Simulation summary

HfZrON₂ (I4mm), holes | HSE06+SOC | Seebeck coefficient at 900 K and a carrier concentration of 1e+18 cm⁻³ 775 μV K⁻¹ | Seebeck coefficient at 900 K and a carrier concentration of 1e+19 cm⁻³ 577 μV K⁻¹ | Seebeck coefficient at 900 K and a carrier concentration of 1e+20 cm⁻³ 378 μV K⁻¹ | Seebeck coefficient at 900 K and a carrier concentration of 1e+21 cm⁻³ 182 μV K⁻¹
ordered InAs₀.₅P₀.₅ (P4̄m2), holes | HSE06+SOC | Seebeck coefficient at 900 K and a carrier concentration of 1e+18 cm⁻³ 591 μV K⁻¹ | Seebeck coefficient at 900 K and a carrier concentration of 1e+19 cm⁻³ 445 μV K⁻¹ | Seebeck coefficient at 900 K and a carrier concentration of 1e+20 cm⁻³ 258 μV K⁻¹ | Seebeck coefficient at 900 K and a carrier concentration of 1e+21 cm⁻³ 112 μV K⁻¹
Ba₃Al₃P₅ (R3̄c), electrons | HSE06 hybrid DFT | Seebeck coefficient at 900 K and a carrier concentration of 1e+18 cm⁻³ -712 μV K⁻¹ | Seebeck coefficient at 900 K and a carrier concentration of 1e+19 cm⁻³ -514 μV K⁻¹ | Seebeck coefficient at 900 K and a carrier concentration of 1e+20 cm⁻³ -316 μV K⁻¹ | Seebeck coefficient at 900 K and a carrier concentration of 1e+21 cm⁻³ -124 μV K⁻¹
MgBe₂As₂ (P3̄m1), holes | HSE06+SOC | Seebeck coefficient at 900 K and a carrier concentration of 1e+18 cm⁻³ 477 μV K⁻¹ | Seebeck coefficient at 900 K and a carrier concentration of 1e+19 cm⁻³ 391 μV K⁻¹ | Seebeck coefficient at 900 K and a carrier concentration of 1e+20 cm⁻³ 217 μV K⁻¹ | Seebeck coefficient at 900 K and a carrier concentration of 1e+21 cm⁻³ 92 μV K⁻¹
Cu₂MgSiSeS₃ (Cm), holes | r2SCAN+SOC | Seebeck coefficient at 900 K and a carrier concentration of 1e+18 cm⁻³ 807 μV K⁻¹ | Seebeck coefficient at 900 K and a carrier concentration of 1e+19 cm⁻³ 609 μV K⁻¹ | Seebeck coefficient at 900 K and a carrier concentration of 1e+20 cm⁻³ 412 μV K⁻¹ | Seebeck coefficient at 900 K and a carrier concentration of 1e+21 cm⁻³ 223 μV K⁻¹
SbN₂F₅ (Immm), holes | r2SCAN+SOC (remark: The holes are so heavy that they may hop rather than move in bands, which the calculation assumes) | Seebeck coefficient at 900 K and a carrier concentration of 1e+18 cm⁻³ 880 μV K⁻¹ | Seebeck coefficient at 900 K and a carrier concentration of 1e+19 cm⁻³ 682 μV K⁻¹ | Seebeck coefficient at 900 K and a carrier concentration of 1e+20 cm⁻³ 483 μV K⁻¹ | Seebeck coefficient at 900 K and a carrier concentration of 1e+21 cm⁻³ 283 μV K⁻¹
strontium fluorosilicate (SrSiF₆) (R3̄m), holes | HSE06+SOC | Seebeck coefficient at 900 K and a carrier concentration of 1e+18 cm⁻³ 779 μV K⁻¹ | Seebeck coefficient at 900 K and a carrier concentration of 1e+19 cm⁻³ 580 μV K⁻¹ | Seebeck coefficient at 900 K and a carrier concentration of 1e+20 cm⁻³ 383 μV K⁻¹ | Seebeck coefficient at 900 K and a carrier concentration of 1e+21 cm⁻³ 191 μV K⁻¹
Ta₂FePtSn₂ (I4̄2d), electrons | HSE06+SOC | Seebeck coefficient at 900 K and a carrier concentration of 1e+18 cm⁻³ -665 μV K⁻¹ | Seebeck coefficient at 900 K and a carrier concentration of 1e+19 cm⁻³ -475 μV K⁻¹ | Seebeck coefficient at 900 K and a carrier concentration of 1e+20 cm⁻³ -284 μV K⁻¹ | Seebeck coefficient at 900 K and a carrier concentration of 1e+21 cm⁻³ -136 μV K⁻¹
Y₄Te₃Se₄ (C2/m), electrons | HSE06+SOC | Seebeck coefficient at 900 K and a carrier concentration of 1e+18 cm⁻³ -727 μV K⁻¹ | Seebeck coefficient at 900 K and a carrier concentration of 1e+19 cm⁻³ -529 μV K⁻¹ | Seebeck coefficient at 900 K and a carrier concentration of 1e+20 cm⁻³ -331 μV K⁻¹ | Seebeck coefficient at 900 K and a carrier concentration of 1e+21 cm⁻³ -134 μV K⁻¹
layered α-lithium metaaluminate, electrons | r2SCAN+SOC | Seebeck coefficient at 900 K and a carrier concentration of 1e+18 cm⁻³ -557 μV K⁻¹ | Seebeck coefficient at 900 K and a carrier concentration of 1e+19 cm⁻³ -360 μV K⁻¹ | Seebeck coefficient at 900 K and a carrier concentration of 1e+20 cm⁻³ -175 μV K⁻¹
LaBi₅O₉ (Cm), electrons | HSE06+SOC | Seebeck coefficient at 900 K and a carrier concentration of 1e+18 cm⁻³ -675 μV K⁻¹ | Seebeck coefficient at 900 K and a carrier concentration of 1e+19 cm⁻³ -476 μV K⁻¹ | Seebeck coefficient at 900 K and a carrier concentration of 1e+20 cm⁻³ -280 μV K⁻¹ | Seebeck coefficient at 900 K and a carrier concentration of 1e+21 cm⁻³ -99 μV K⁻¹
Ca₂ZrO₄ (Pbam), electrons | r2SCAN+SOC | Seebeck coefficient at 900 K and a carrier concentration of 1e+18 cm⁻³ -683 μV K⁻¹ | Seebeck coefficient at 900 K and a carrier concentration of 1e+19 cm⁻³ -485 μV K⁻¹ | Seebeck coefficient at 900 K and a carrier concentration of 1e+20 cm⁻³ -291 μV K⁻¹ | Seebeck coefficient at 900 K and a carrier concentration of 1e+21 cm⁻³ -123 μV K⁻¹
NdCdGa (P-62m), electrons | HSE06 hybrid DFT | Seebeck coefficient at 900 K and a carrier concentration of 1e+18 cm⁻³ -25 μV K⁻¹ | Seebeck coefficient at 900 K and a carrier concentration of 1e+19 cm⁻³ -25 μV K⁻¹ | Seebeck coefficient at 900 K and a carrier concentration of 1e+20 cm⁻³ -28 μV K⁻¹ | Seebeck coefficient at 900 K and a carrier concentration of 1e+21 cm⁻³ -41 μV K⁻¹
Ca₂Ga₂O₅ (Ima2), electrons | r2SCAN+SOC | Seebeck coefficient at 900 K and a carrier concentration of 1e+18 cm⁻³ -496 μV K⁻¹ | Seebeck coefficient at 900 K and a carrier concentration of 1e+19 cm⁻³ -301 μV K⁻¹ | Seebeck coefficient at 900 K and a carrier concentration of 1e+20 cm⁻³ -127 μV K⁻¹
ordered BaZr₀.₅Ti₀.₅S₃ (R3̄m), electrons | r2SCAN+SOC (remark: The undoped crystal's own electrons and holes change the coefficient by 10 μV/K or more up to 10¹⁸ per cm³ at 300 K, up to 10¹⁹ at 600 K and up to 10²⁰ at 900 K, and the second set's often at heavier doping and lower temperature too. Those values hang on the gap, and on giving electrons and holes the same relaxation time. r2SCAN usually makes a gap too narrow. HSE06 gives these bands a gap of 0.64 eV) | Seebeck coefficient at 900 K and a carrier concentration of 1e+18 cm⁻³ -61 μV K⁻¹ | Seebeck coefficient at 900 K and a carrier concentration of 1e+19 cm⁻³ -96 μV K⁻¹ | Seebeck coefficient at 900 K and a carrier concentration of 1e+20 cm⁻³ -160 μV K⁻¹ | Seebeck coefficient at 900 K and a carrier concentration of 1e+21 cm⁻³ -90 μV K⁻¹
sillimanite (Al₂SiO₅) (Pnma), holes | HSE06+SOC | Seebeck coefficient at 900 K and a carrier concentration of 1e+18 cm⁻³ 844 μV K⁻¹ | Seebeck coefficient at 900 K and a carrier concentration of 1e+19 cm⁻³ 646 μV K⁻¹ | Seebeck coefficient at 900 K and a carrier concentration of 1e+20 cm⁻³ 448 μV K⁻¹ | Seebeck coefficient at 900 K and a carrier concentration of 1e+21 cm⁻³ 251 μV K⁻¹
MoZn₇ (Fm3̄m), electrons | HSE06+SOC | Seebeck coefficient at 900 K and a carrier concentration of 1e+18 cm⁻³ 4 μV K⁻¹ | Seebeck coefficient at 900 K and a carrier concentration of 1e+19 cm⁻³ 4 μV K⁻¹ | Seebeck coefficient at 900 K and a carrier concentration of 1e+20 cm⁻³ 4 μV K⁻¹ | Seebeck coefficient at 900 K and a carrier concentration of 1e+21 cm⁻³ 5 μV K⁻¹
ilmenite-type TlSbO₃, electrons | r2SCAN+SOC | Seebeck coefficient at 900 K and a carrier concentration of 1e+18 cm⁻³ -746 μV K⁻¹ | Seebeck coefficient at 900 K and a carrier concentration of 1e+19 cm⁻³ -547 μV K⁻¹ | Seebeck coefficient at 900 K and a carrier concentration of 1e+20 cm⁻³ -349 μV K⁻¹ | Seebeck coefficient at 900 K and a carrier concentration of 1e+21 cm⁻³ -156 μV K⁻¹
Zn₃Al₂S₆ (R3), holes | r2SCAN+SOC | Seebeck coefficient at 900 K and a carrier concentration of 1e+18 cm⁻³ 738 μV K⁻¹ | Seebeck coefficient at 900 K and a carrier concentration of 1e+19 cm⁻³ 539 μV K⁻¹ | Seebeck coefficient at 900 K and a carrier concentration of 1e+20 cm⁻³ 342 μV K⁻¹ | Seebeck coefficient at 900 K and a carrier concentration of 1e+21 cm⁻³ 152 μV K⁻¹
Zr₂TiO₆ (P4₂/mnm), electrons | r2SCAN+SOC | Seebeck coefficient at 900 K and a carrier concentration of 1e+18 cm⁻³ -854 μV K⁻¹ | Seebeck coefficient at 900 K and a carrier concentration of 1e+19 cm⁻³ -656 μV K⁻¹ | Seebeck coefficient at 900 K and a carrier concentration of 1e+20 cm⁻³ -457 μV K⁻¹ | Seebeck coefficient at 900 K and a carrier concentration of 1e+21 cm⁻³ -259 μV K⁻¹
NiSi₆₄ (P4̄3m), electrons | HSE06+SOC | Seebeck coefficient at 900 K and a carrier concentration of 1e+18 cm⁻³ -528 μV K⁻¹ | Seebeck coefficient at 900 K and a carrier concentration of 1e+19 cm⁻³ -429 μV K⁻¹ | Seebeck coefficient at 900 K and a carrier concentration of 1e+20 cm⁻³ -243 μV K⁻¹ | Seebeck coefficient at 900 K and a carrier concentration of 1e+21 cm⁻³ -106 μV K⁻¹
ordered W₀.₇₅Mo₀.₂₅SeS (P3m1), electrons | HSE06+SOC | Seebeck coefficient at 900 K and a carrier concentration of 1e+18 cm⁻³ -577 μV K⁻¹ | Seebeck coefficient at 900 K and a carrier concentration of 1e+19 cm⁻³ -410 μV K⁻¹ | Seebeck coefficient at 900 K and a carrier concentration of 1e+20 cm⁻³ -217 μV K⁻¹ | Seebeck coefficient at 900 K and a carrier concentration of 1e+21 cm⁻³ -90 μV K⁻¹
AgBi₂RhO₆ (R3), holes | r2SCAN+SOC (remark: The undoped crystal's own electrons and holes change the coefficient by 10 μV/K or more up to 10¹⁹ per cm³ at 300 K, up to 10²⁰ at 600 K and up to 10²¹ at 900 K, and the second set's often at heavier doping and lower temperature too. Those values, of which some even have their sign reversed, hang on the gap, and on giving electrons and holes the same relaxation time. r2SCAN usually makes a gap too narrow. HSE06 gives these bands a gap of 0.86 eV) | Seebeck coefficient at 900 K and a carrier concentration of 1e+18 cm⁻³ -100 μV K⁻¹ | Seebeck coefficient at 900 K and a carrier concentration of 1e+19 cm⁻³ -95 μV K⁻¹ | Seebeck coefficient at 900 K and a carrier concentration of 1e+20 cm⁻³ -41 μV K⁻¹ | Seebeck coefficient at 900 K and a carrier concentration of 1e+21 cm⁻³ 156 μV K⁻¹
silver indium ditelluride (AgInTe₂) (I4̄2d), holes | HSE06+SOC | Seebeck coefficient at 900 K and a carrier concentration of 1e+18 cm⁻³ 540 μV K⁻¹ | Seebeck coefficient at 900 K and a carrier concentration of 1e+19 cm⁻³ 403 μV K⁻¹ | Seebeck coefficient at 900 K and a carrier concentration of 1e+20 cm⁻³ 217 μV K⁻¹ | Seebeck coefficient at 900 K and a carrier concentration of 1e+21 cm⁻³ 82 μV K⁻¹